Ba1 Cu5 P2 Pd1 (P4/mmm, #123), Se-for-P substitution, substituted fraction x = 1/8 / DFT-HSE06 / substitutional energy: -0.38 eV
Br1 H1 O1 Sr1 (11-20) (P6_3mc, #186), thickness t = 8.3 Å / HISS / ionization potential (IP): 7.48 eV
Ge1 Mn6 N2 Zn1 (P4/mmm, #123) / DFT-HSE06 / maximum spin magnetic moment on a single atom: 3.579 μ_B
Gd1 Se2 Tl1 (11-20) (R-3m, #166), thickness t = 8.3 Å / DFT-HSE06 / maximum spin magnetic moment on a single atom: 6.893 μ_B
Ge2 O8 Ta1 Y1 (I-4m2, #119), neutral vacant Ge site (site 2 of 2), 36-atom supercell / DFT-r2SCAN / total spin moment per cell: 4 μ_B / maximum spin magnetic moment on a single atom: 0.692 μ_B
Hf5 Si4 (P4_12_12, #92) / r2SCAN+SOC (remark: doubtful: it includes the strain energy of another functional's geometry) / ΔEf: -0.85 eV per atom
Ru3 Sc4 Si1, film with its surfaces parallel to the (110) planes, thickness: approx. 9 Å, indexing: ordered cell / HSE03 / calculated E_gap: 0.00 eV
Pb7Se2Te5 (P-1), neutral Te vacancy (site 1 of 3), 28-atom cell / DFT-PBEsol / average outward movement of the atoms coordinating the defect site: -0.132 angstrom / largest displacement of a host atom: 0.269 angstrom